Compound & Symmetry & Case & Method & Remark & Result \\
\hline
Y4Au3Zn & P4/mmm, #123 & - & r2SCAN meta-GGA & - & a 3.591 angstrom; c 14.22 angstrom \\
ordered Mg0.125Cd0.875O & P3m1, #156 & substitutional gold impurity at the cadmium site (Au_Cd) (site 2 of 3), 1 in 21 & r2SCAN meta-GGA & - & a 7.152 angstrom; c 5.551 angstrom; average distance from the dopant site to its 4 nearest neighbors 2.353 angstrom; ΔV/V (per-atom volumes) -0.296 % \\
Ge7C & P-43m, #215 & - & r2SCAN meta-GGA & - & a 5.409 angstrom \\
PrRu4As12 & Im-3, #204 & substitutional iridium impurity at the ruthenium site (Ir_Ru), 1 in 8 & DFT (PBEsol) & - & a 8.487 angstrom; average distance from the dopant site to its 6 nearest neighbors 2.454 angstrom; ΔV/V (per-atom volumes) 0.261 % \\
L12 FePd3 & - & substitutional rhenium impurity at the palladium site (Re_Pd), 1 in 24 & DFT (PBEsol) & doubtful & a 3.823 angstrom; average distance from the dopant site to its 12 nearest neighbors 2.676 angstrom; ΔV/V (per-atom volumes) -0.265 % \\
Ta6MoC7 & C2/m, #12 & - & r2SCAN meta-GGA & - & a 10.45 angstrom; b-axis length 3.137 angstrom; c 9.450 angstrom \\
ilmenite-type ZnGeO3 & - & substitutional rhodium impurity at the zinc site (Rh_Zn), 1 in 8 & r2SCAN meta-GGA & - & a 4.973 angstrom; c 13.96 angstrom; average distance from the dopant site to its 3 nearest neighbors 2.134 angstrom; ΔV/V (per-atom volumes) 1.022 % \\
Sb4Te3 & R-3m, #166 & substitutional bismuth impurity at the antimony site (Bi_Sb) (6-fold site), 1 in 28 & r2SCAN meta-GGA & - & a 4.325 angstrom; c 43.39 angstrom; average distance from the dopant site to its 6 nearest neighbors 3.150 angstrom; ΔV/V (per-atom volumes) 0.360 % \\
Zn3MoN4 & Pmn21 & Ta substituting for Mo, 1 in 4 & r2SCAN meta-GGA & - & a 6.512 angstrom; b-axis length 5.636 angstrom; c 5.307 angstrom; average distance from the dopant site to its 4 nearest neighbors 1.942 angstrom; ΔV/V (per-atom volumes) 0.630 % \\
Al2PN & Cm & C substituting for P (site 1 of 2), 1 in 9 & r2SCAN meta-GGA & - & a 5.978 angstrom; b-axis length 10.27 angstrom; c 5.567 angstrom; average distance from the dopant site to its 4 nearest neighbors 2.041 angstrom; ΔV/V (per-atom volumes) -2.544 % \\
YPd4Sb2 & P4_2/mnm, #136 & - & r2SCAN meta-GGA & - & a 7.881 angstrom; c 4.326 angstrom; mass per unit volume 9.369 g/cc; mean nearest-neighbour distance 2.737 angstrom; minimum interatomic distance 2.668 angstrom \\
Pt3NiAl4 & P4/mmm & - & r2SCAN meta-GGA & - & a 5.939 angstrom; c 3.124 angstrom \\